First-principles data

* wurtzite GaN with Zn on 8.33% of the cation sites and Zr on 8.33% of the cation sites, (0001) film at 0% biaxial strain, one quasi-random Ga40Zn4Zr4N48 cell, single domain: r²SCAN+rVV10 (remark: not checked against measurements) C11 326 GPa, C12 139 GPa, C13 108 GPa, C33 335 GPa, C44 84 GPa
* Sr-Ge co-doped wurtzite GaN with 8.33% Sr and 8.33% Ge on the cation sites, fully relaxed, single Ga₄₀Sr₄Ge₄N₄₈ SQS, single domain: LDA (remark: not checked against measurements; the atoms moved further after the cell was relaxed, which leaves some stress) C11 303 GPa, C12 125 GPa, C13 101 GPa, C33 325 GPa, C44 80 GPa
* wurtzite Al0.83Sc0.17N with compensating vacancies on 2.08% of the cation sites and compensating vacancies on 2.08% of the N sites, stress-free, one quasi-random Al39Sc8N47 cell, single domain: HSE C11 326 GPa, C12 140 GPa, C13 114 GPa, C33 246 GPa, C44 102 GPa
* polar orthorhombic (Pca21) HfO2 with Si on 3.12% of the cation sites and Sn on 3.12% of the cation sites, stress-free, one quasi-random Hf30SiSnO64 cell, single domain, axis 1 the long one and 3 along the polarization as counted from fluorite: HSE (remark: not checked against measurements) C11 277 GPa, C22 389 GPa, C33 389 GPa, C23 124 GPa, C13 65 GPa, C12 104 GPa
* Er-doped polar orthorhombic HfO₂ (Pca2₁) with Er on 12.5% of cation sites and charge-compensating vacancies on 3.12% of O sites, σ = 0, Hf₂₈Er₄O₆₂ SQS (one configuration), monodomain, direction 1 = longest axis, direction 3 = +P defined from the fluorite structure: r²SCAN+rVV10 (remark: not checked against measurements) C11 351 GPa, C22 390 GPa, C33 393 GPa, C23 134 GPa, C13 118 GPa, C12 151 GPa
* wurtzite Al₀.₆₇Sc₀.₃₃N alloyed with Y at 8.33% of the cation sites, fully relaxed, single Al₂₈Sc₁₆Y₄N₄₈ SQS, single domain: HSE (remark: not checked against measurements) C11 281 GPa, C12 147 GPa, C13 132 GPa, C33 193 GPa, C44 98 GPa
* Ca-Ta co-doped wurtzite GaN with 33.3% Ca and 16.7% Ta on the cation sites, fully relaxed, single Ga₂₄Ca₁₆Ta₈N₄₈ SQS, single domain: HSE (remark: not checked against measurements) C11 158 GPa, C12 76 GPa, C13 66 GPa, C33 84 GPa, C44 43 GPa
* wurtzite AlN with Zn on 16.7% of the cation sites and Ge on 16.7% of the cation sites, stress-free, one quasi-random Al32Zn8Ge8N48 cell, single domain: r²SCAN (remark: not checked against measurements) C11 369 GPa, C12 130 GPa, C13 99 GPa, C33 378 GPa, C44 105 GPa
* wurtzite AlN:Mg (18.8% of cation sites) with compensating N vacancies (6.25% of N sites), fully relaxed, single Al₃₉Mg₉N₄₅ SQS, single domain: LDA (remark: not checked against measurements) C11 302 GPa, C12 125 GPa, C13 104 GPa, C33 232 GPa, C44 90 GPa
* Sr-doped polar orthorhombic HfO₂ (Pca2₁) with Sr on 3.12% of cation sites and charge-compensating vacancies on 1.56% of O sites, (001) film, -2% biaxial strain, Hf₃₁SrO₆₃ SQS cell, single domain, axis 1 = long axis, axis 3 ∥ P (fluorite reference): r²SCAN+rVV10 (remark: not checked against measurements) C11 455 GPa, C22 393 GPa, C33 416 GPa, C23 145 GPa, C13 142 GPa, C12 196 GPa
* Mg-Hf co-doped wurtzite GaN with 8.33% Mg and 8.33% Hf on the cation sites, (0001) thin film under -2% biaxial strain, one quasirandom Ga₄₀Mg₄Hf₄N₄₈ supercell, monodomain state: r²SCAN (remark: not checked against measurements) C11 349 GPa, C12 157 GPa, C13 112 GPa, C33 361 GPa, C44 80 GPa
* Sc-doped polar orthorhombic ZrO₂ (Pca2₁) with Sc on 6.25% of cation sites and charge-compensating vacancies on 1.56% of O sites, (001) film, +1% biaxial strain, Zr₃₀Sc₂O₆₃ SQS cell, single domain, axis 1 = long axis, axis 3 ∥ P (fluorite reference): r²SCAN (remark: not checked against measurements) C11 289 GPa, C22 365 GPa, C33 364 GPa, C23 116 GPa, C13 84 GPa, C12 101 GPa
* wurtzite Al₀.₆₇Sc₀.₃₃N alloyed with Ga at 8.33% of the cation sites, (0001) thin film under 0% biaxial strain, one quasirandom Al₂₈Sc₁₆Ga₄N₄₈ supercell, monodomain state: LDA (remark: not checked against measurements) C11 307 GPa, C12 159 GPa, C13 140 GPa, C33 192 GPa, C44 98 GPa
* ZrO₂:(Ba,Nb) in the polar Pca2₁ phase, on 3.12% and 6.25% of cation sites respectively, σ = 0, Zr₂₉Nb₂BaO₆₄ SQS (one configuration), monodomain, direction 1 = longest axis, direction 3 = +P defined from the fluorite structure: LDA (remark: not checked against measurements) C11 371 GPa, C22 370 GPa, C33 337 GPa, C23 125 GPa, C13 117 GPa, C12 156 GPa
* polar orthorhombic (Pca21) HfO2 with Gd on 6.25% of the cation sites and F on 3.12% of the anion sites, stress-free, one quasi-random Hf30Gd2O62F2 cell, single domain, axis 1 the long one and 3 along the polarization as counted from fluorite: LDA (remark: not checked against measurements) C11 406 GPa, C22 406 GPa, C33 394 GPa, C23 141 GPa, C13 133 GPa, C12 168 GPa
* wurtzite AlN alloyed with Er at 41.7% of the cation sites, fully relaxed, single Al₂₈Er₂₀N₄₈ SQS, single domain: GGA-PBEsol (remark: not checked against measurements) C11 233 GPa, C12 126 GPa, C13 123 GPa, C33 184 GPa, C44 71 GPa
* Mg-Zr co-doped wurtzite GaN with 8.33% Mg and 8.33% Zr on the cation sites, (0001) thin film under 0% biaxial strain, one quasirandom Ga₄₀Mg₄Zr₄N₄₈ supercell, monodomain state: r²SCAN+rVV10 (remark: not checked against measurements) C11 320 GPa, C12 136 GPa, C13 107 GPa, C33 322 GPa, C44 85 GPa
* Y-doped polar orthorhombic Hf₀.₅Zr₀.₅O₂ (Pca2₁) with Y on 6.25% of cation sites and charge-compensating vacancies on 1.56% of O sites, σ = 0, Hf₁₅Zr₁₅Y₂O₆₃ SQS (one configuration), monodomain, direction 1 = longest axis, direction 3 = +P defined from the fluorite structure: GGA-PBEsol (remark: not checked against measurements) C11 360 GPa, C22 371 GPa, C33 367 GPa, C23 126 GPa, C13 116 GPa, C12 146 GPa
* wurtzite AlN alloyed with Sc at 41.7% of the cation sites, (0001) thin film under -1% biaxial strain, one quasirandom Al₂₈Sc₂₀N₄₈ supercell, monodomain state: GGA-PBEsol (remark: not checked against measurements) C11 288 GPa, C12 153 GPa, C13 138 GPa, C33 170 GPa, C44 90 GPa
* Y-doped polar orthorhombic Hf₀.₅Zr₀.₅O₂ (Pca2₁) with Y on 12.5% of cation sites and charge-compensating vacancies on 3.12% of O sites, (111) film, 0% biaxial strain, Hf₁₄Zr₁₄Y₄O₆₂ SQS cell, single domain, axis 1 = long axis, axis 3 ∥ P (fluorite reference): GGA-PBEsol (remark: not checked against measurements) C11 320 GPa, C22 369 GPa, C33 372 GPa, C23 129 GPa, C13 112 GPa, C12 138 GPa
* wurtzite AlN with Mg on 8.33% of the cation sites and Zr on 8.33% of the cation sites, (0001) film at -3% biaxial strain, one quasi-random Al40Mg4Zr4N48 cell, single domain: r²SCAN (remark: not checked against measurements) C11 397 GPa, C12 177 GPa, C13 120 GPa, C33 384 GPa, C44 90 GPa
* polar orthorhombic (Pca21) Hf0.5Zr0.5O2 with Al on 3.12% of the cation sites, Y on 3.12% of the cation sites and compensating vacancies on 1.56% of the O sites, stress-free, one quasi-random Hf15Zr15AlYO63 cell, single domain, axis 1 the long one and 3 along the polarization as counted from fluorite: GGA-PBEsol (remark: not checked against measurements) C11 337 GPa, C22 372 GPa, C33 372 GPa, C23 126 GPa, C13 105 GPa, C12 134 GPa
* wurtzite AlN with Hf on 6.25% of the cation sites and compensating vacancies on 2.08% of the cation sites, (0001) film at +3% biaxial strain, one quasi-random Al44Hf3N48 cell, single domain: r²SCAN (remark: not checked against measurements) C11 322 GPa, C12 99 GPa, C13 105 GPa, C33 237 GPa, C44 123 GPa
* Ca-doped polar orthorhombic HfO₂ (Pca2₁) with Ca on 3.12% of cation sites and charge-compensating vacancies on 1.56% of O sites, (001) film, -3% biaxial strain, Hf₃₁CaO₆₃ SQS cell, single domain, axis 1 = long axis, axis 3 ∥ P (fluorite reference): LDA (remark: not checked against measurements) C11 485 GPa, C22 402 GPa, C33 447 GPa, C23 168 GPa, C13 170 GPa, C12 235 GPa
* Mg-Ta co-doped wurtzite AlN with 25% Mg and 12.5% Ta on the cation sites, (0001) thin film under -1% biaxial strain, one quasirandom Al₃₀Mg₁₂Ta₆N₄₈ supercell, monodomain state: LDA (remark: not checked against measurements) C11 310 GPa, C12 143 GPa, C13 118 GPa, C33 245 GPa, C44 84 GPa
* wurtzite AlN with Li on 12.5% of the cation sites and Hf on 25% of the cation sites, stress-free, one quasi-random Al30Hf12Li6N48 cell, single domain: HSE (remark: not checked against measurements) C11 281 GPa, C12 131 GPa, C13 121 GPa, C33 157 GPa, C44 106 GPa
* Ca-Ta co-doped wurtzite GaN with 8.33% Ca and 4.17% Ta on the cation sites, fully relaxed, single Ga₄₂Ca₄Ta₂N₄₈ SQS, single domain: GGA-PBEsol (remark: not checked against measurements) C11 291 GPa, C12 123 GPa, C13 104 GPa, C33 296 GPa, C44 77 GPa
* Al-doped polar orthorhombic Hf₀.₅Zr₀.₅O₂ (Pca2₁) with Al on 6.25% of cation sites and charge-compensating vacancies on 1.56% of O sites, (111) film, 0% biaxial strain, Hf₁₅Zr₁₅Al₂O₆₃ SQS cell, single domain, axis 1 = long axis, axis 3 ∥ P (fluorite reference): r²SCAN (remark: not checked against measurements) C11 306 GPa, C22 388 GPa, C33 396 GPa, C23 132 GPa, C13 92 GPa, C12 120 GPa
* wurtzite Zn₀.₆₇Mg₀.₃₃O with 2.08% uncompensated vacancies on the oxygen sublattice, fully relaxed, single Zn₃₂Mg₁₆O₄₇ SQS, single domain: HSE (remark: not checked against measurements) C11 201 GPa, C12 107 GPa, C13 94 GPa, C33 190 GPa, C44 47 GPa
* Ca-Hf co-doped wurtzite Al₀.₇₅Sc₀.₂₅N with 4.17% Ca and 4.17% Hf on the cation sites, fully relaxed, single Al₃₂Sc₁₂Hf₂Ca₂N₄₈ SQS, single domain: HSE (remark: not checked against measurements) C11 302 GPa, C12 146 GPa, C13 129 GPa, C33 225 GPa, C44 99 GPa
* w-Al₀.₇₅Sc₀.₂₅N with 12.5% Si and 4.17% compensating vacancies on the cation sublattice, fully relaxed, single Al₂₈Sc₁₂Si₆N₄₈ SQS, single domain: r²SCAN+rVV10 (remark: not checked against measurements) C11 311 GPa, C12 143 GPa, C13 115 GPa, C33 250 GPa, C44 104 GPa
* wurtzite AlN alloyed with Y at 4.17% of the cation sites, fully relaxed, single Al₄₆Y₂N₄₈ SQS, single domain: HSE (remark: not checked against measurements) C11 381 GPa, C12 140 GPa, C13 114 GPa, C33 352 GPa, C44 115 GPa